formula  symmetry  case  functional  remark  surface formation energy [J m-2]
Co2NiAl  I4/mmm  (100) surface, 7.1 Å film  SevenNet-0 (machine-learned potential)  -  2.1
(11-20) As2 Ga1 In4 Sb3 surface  R3m  9.0-Å-thick slab  revPBE+D3(BJ)  doubtful: it includes the strain energy of another functional's geometry  0.6